Simulation summary

Q: What does ωB97M-V/SMD//B3LYP-D4 give for HF-mediated Si–Ge bond scission in the SiGe model cluster SiH2(GeH3)-GeH3 in water (explicit solvation by 2 further H2O, 1 mol dm⁻³ etchant, by an associative mechanism) (remark: this method missed its lab check; ωB97M-V's barriers for Ge and SiGe are far above those from measured etch rates)?
A: The ΔG‡ component at 25 °C from the electronic energy in vacuum is 107.1 kJ/mol, the implicit-solvent correction to the activation free energy at 25 °C is -55.5 kJ/mol, the vibrational zero-point term in the activation Gibbs energy at T = 25 °C is 4.2 kJ/mol, the ΔH_therm contribution to ΔG‡(25 °C) is -0.5 kJ/mol and the entropic component of the activation free energy (−TΔS, 25 °C) is 50.1 kJ/mol.

Q: What does HSE06 on r²SCAN+rVV10 geometries give for an unsupported (0001) film of hexagonal (P-3m1) La2O3, 4 cation layers thick (planes indexed in a 3.9 × 3.9 × 6.1 Å lattice, (2×2) surface mesh, loading of 1 NH3/53 Å² on each face) (remark: not checked against measurements; sensitive to the arrangement of H; the k-mesh can miss a band edge)?
A: The ionisation energy (mean of both faces) is 5.26 eV, the electron affinity χ (two-surface average) is 0.75 eV and the calculated energy gap (counting any surface states) is 4.51 eV.

Task: estimate the DFT-HSE06 result for interstitial H near the interface of Al2O3 on cation-terminated In0.5Ga0.5As(001) (5.1 Å into the amorphous Al2O3 from interface 1, the upper cation-terminated (001) face of In0.5Ga0.5As against Al2O3, bonded to 1 O at charge +1, bonded to 2 Al at charge -1, Fermi level at the VBM of In0.5Ga0.5As, against H2 molecules) (remark: one site in one model; includes a wider rearrangement of the stack; not checked against measurements).
Answer: defect formation energy in charge state +1 -1.76 eV

Q: What does r²SCAN+rVV10 give for the band of the Si-I stretch of I bonded to Si (mixed with the skeletal bend at SiH2 bonded to I and O; one mode per cell) at the reacting site after the step O-H* + SiH2I2 → O-SiH2I* + HI on hydroxylated α-cristobalite SiO2(101) (single silanols, 4.9 OH/nm²) (in-plane cell area of 1.6 nm²) (remark: the product may have lower forms; less sure, as it couples to atoms that were held)?
A: The proportion of the band due to the named motion is 68 %.

Task: estimate the DFT-r2SCAN result for an O atom (bonded to 2 Ga and 2 Zn at 1.86 to 2.10 Å) in amorphous Ga-Zn oxide (Ga:Zn = 1:1) (defect-free, quenched sample 7) (remark: such values missed their lab check; a learned potential made the glass; the sign means little, as η is near 1).
Answer: electric quadrupole coupling constant C_Q of the O-17 nucleus -2.23 MHz and η (EFG) 0.97

Task: estimate the r²SCAN+rVV10//rev-vdW-DF2 result for the reaction RhF6* → RhF5* + F* on Rh(111) precovered with 5.0 C2H5 per nm² (1.01 nm² cell) (remark: the same calculation in rev-vdW-DF2 missed its lab check on clean surfaces' barriers; any barrier to entering the layer is left out; the slab's lower magnetic state isn't used).
Answer: apparent activation barrier, referenced to the gas-phase reactant -4.49 eV

Task: estimate the RPBE//rev-vdW-DF2 result for the reaction Ru(C2H5)Cp(CO)2* → Ru(C2H5)(CO)2* + (Cp)* on Ru(0001) precovered with 7.5 CO per nm² (in-plane cell area 1.59 nm²) (remark: DFT didn't follow the whole path).
Answer: apparent activation barrier, referenced to the gas-phase reactant 3.94 eV

Q: What does PBEsol on r²SCAN geometries give for Sb_Ru substitutional defect in amorphous Ru50Ti50 (avg. over sites) (remark: the same calculation in r2SCAN missed its lab check; a learned potential made the glass; some hops end in hardly any well; sites were chosen for an easy hop of the host's atom)?
A: The relative activation energy for vacancy hopping vs Ru (barrier difference less binding) is -0.67 eV.